{"formula": "Ge3Te4", "case": "(001) thin film, ~12 Å thick", "xc": "LDA", "D(E) averaged from about 0.2 eV below to about 0.2 eV above E_F [states/eV per atom]": 0.372}
{"formula": "MgCuS2(11-20) slab", "sg": "P3m1", "case": "5.7 Å slab", "xc": "PBEsol", "D(E) averaged from about 0.2 eV below to about 0.2 eV above E_F [states/eV per atom]": 0.846}
{"formula": "La2Y2Ge2O", "sg": "I4/mmm", "case": "(100) surface, 11.3 Å film", "xc": "HISS", "D(E) averaged from about 0.2 eV below to about 0.2 eV above E_F [states/eV per atom]": 0.689}
{"formula": "Mg4LaIr2(001) slab", "sg": "P42/mnm", "case": "10.0 Å slab", "xc": "r2SCAN+rVV10", "D(E) averaged from about 0.2 eV below to about 0.2 eV above E_F [states/eV per atom]": 0.438}
{"formula": "Ti3RhZn2", "sg": "P4mm", "case": "(110) surface, 4.4 Å film", "xc": "HSE06", "D(E) averaged from about 0.2 eV below to about 0.2 eV above E_F [states/eV per atom]": 0.653}
{"formula": "MnNi5", "sg": "Cmmm", "xc": "HSE06", "D(E) averaged from about 0.2 eV below to about 0.2 eV above E_F [states/eV per atom]": 0.304, "electron spin polarization in an energy window around E_F [%]": -24.29, "largest local magnetic moment (spin contribution) [Bohr magnetons]": 3.911}
{"formula": "NbRu3Ge2(110) slab", "sg": "P4/mmm", "case": "8.5 Å slab", "xc": "rev-vdW-DF2", "D(E) averaged from about 0.2 eV below to about 0.2 eV above E_F [states/eV per atom]": 0.463}
{"formula": "Ir2RhCo3(11-20) slab", "sg": "P3m1", "case": "3.9 Å slab", "xc": "r2SCAN", "D(E) averaged from about 0.2 eV below to about 0.2 eV above E_F [states/eV per atom]": 0.997, "electron spin polarization in an energy window around E_F [%]": -24.59, "largest local magnetic moment (spin contribution) [Bohr magnetons]": 2.166}
{"formula": "SrCaAg3(001) slab", "sg": "Cmcm", "case": "9.3 Å slab", "xc": "PBEsol", "D(E) averaged from about 0.2 eV below to about 0.2 eV above E_F [states/eV per atom]": 0.506}
{"formula": "Pd4Cu3Ga2(10-10) slab", "sg": "P-3m1", "case": "14.5 Å slab", "xc": "PBEsol", "D(E) averaged from about 0.2 eV below to about 0.2 eV above E_F [states/eV per atom]": 0.296}
{"formula": "MgIn2Ga(110) slab", "sg": "I-4m2", "case": "8.8 Å slab", "xc": "r2SCAN", "D(E) averaged from about 0.2 eV below to about 0.2 eV above E_F [states/eV per atom]": 0.435}
{"formula": "Mg4Ag3Sn(11-20) slab", "sg": "R-3m", "case": "9.5 Å slab", "xc": "HSEsol", "remark": "doubtful", "D(E) averaged from about 0.2 eV below to about 0.2 eV above E_F [states/eV per atom]": 0.307}
{"formula": "WPt3Cu2", "sg": "P4/mmm", "xc": "PBEsol", "D(E) averaged from about 0.2 eV below to about 0.2 eV above E_F [states/eV per atom]": 0.577, "G_H [GPa]": 101.8, "VRH Young's modulus [GPa]": 268.3, "c11 [GPa]": 416.5, "c12 [GPa]": 139.0, "c13 [GPa]": 205.4}
{"formula": "Ru2CuAl3(100) slab", "sg": "P4/nmm", "case": "8.5 Å slab", "xc": "HSE12s", "D(E) averaged from about 0.2 eV below to about 0.2 eV above E_F [states/eV per atom]": 0.310}
{"formula": "Pt3Cu4", "sg": "R3m", "xc": "HISS", "D(E) averaged from about 0.2 eV below to about 0.2 eV above E_F [states/eV per atom]": 0.296}
{"formula": "SmCo2Ge2(101) slab", "sg": "I4/mmm", "case": "3.7 Å slab", "xc": "PBEsol+SOC", "D(E) averaged from about 0.2 eV below to about 0.2 eV above E_F [states/eV per atom]": 2.774, "largest local magnetic moment (spin contribution) [Bohr magnetons]": 5.424, "maximum absolute site-resolved orbital moment m_orb [Bohr magnetons]": 2.032}
{"formula": "Pd2Al", "sg": "I4/mmm", "case": "(001) surface, 14.8 Å film", "xc": "PBEsol", "remark": "doubtful", "D(E) averaged from about 0.2 eV below to about 0.2 eV above E_F [states/eV per atom]": 0.358}
{"formula": "Co3AuSn2", "case": "(10-10) thin film, thickness ≈ 11 Å, indices referred to the ordered cell", "xc": "vdW-DF-cx", "D(E) averaged from about 0.2 eV below to about 0.2 eV above E_F [states/eV per atom]": 0.946, "electron spin polarization in an energy window around E_F [%]": -37.93, "largest local magnetic moment (spin contribution) [Bohr magnetons]": 1.340}
{"formula": "La2AgSi", "sg": "P21/m", "case": "(010) surface, 4.4 Å film", "xc": "mBEEF", "D(E) averaged from about 0.2 eV below to about 0.2 eV above E_F [states/eV per atom]": 0.666}
{"formula": "Sc2RhGeSi(001) slab", "sg": "C2/m", "case": "8.4 Å slab", "xc": "HSE06", "D(E) averaged from about 0.2 eV below to about 0.2 eV above E_F [states/eV per atom]": 0.317}
{"formula": "BaRh2Zn(11-20) slab", "sg": "R3m", "case": "4.4 Å slab", "xc": "PBEsol", "D(E) averaged from about 0.2 eV below to about 0.2 eV above E_F [states/eV per atom]": 1.170}
{"formula": "Fe5Sn(110) slab", "sg": "C2/m", "case": "14.2 Å slab", "xc": "HSE12s", "D(E) averaged from about 0.2 eV below to about 0.2 eV above E_F [states/eV per atom]": 0.302, "electron spin polarization in an energy window around E_F [%]": -24.97, "largest local magnetic moment (spin contribution) [Bohr magnetons]": 3.304}
{"formula": "ZrRu2Si2(100) slab", "sg": "I4/mmm", "case": "6.1 Å slab", "xc": "r2SCAN", "D(E) averaged from about 0.2 eV below to about 0.2 eV above E_F [states/eV per atom]": 0.609}
{"formula": "Ge2C", "sg": "I41/amd", "xc": "r2SCAN", "D(E) averaged from about 0.2 eV below to about 0.2 eV above E_F [states/eV per atom]": 0.095}